First-principles data

Q: What does DFT (r2SCAN) give for the manganese interstitial in monoclinic AlIn3N4 [Cm, monoclinic] (remark: may include the filling of a band, with the framework broken)?
A: The Mn–host binding energy for a single guest atom is -3.10 eV.

Task: estimate the DFT (r2SCAN) result for the manganese interstitial in monoclinic gadolinium pyrosilicate (Gd2Si2O7) [P21/c, monoclinic].
Answer: Mn–host binding energy for a single guest atom -4.61 eV, volume occupied by a single inserted Mn atom 18.6 Å^3 and net cell magnetic moment change ΔM for one added Mn atom 3 μB

Task: estimate the DFT (r2SCAN) result for the manganese interstitial in tetragonal cadmium diphosphide (remark: with the framework broken).
Answer: Mn–host binding energy for a single guest atom -1.71 eV

Q: What does DFT (r2SCAN) give for the manganese interstitial in hexagonal AlTi4C3 [P63/mmc, hexagonal]?
A: The Mn–host binding energy for a single guest atom is -1.63 eV, the volume occupied by a single inserted Mn atom is 10.2 Å^3 and the net cell magnetic moment change ΔM for one added Mn atom is 4.34 μB.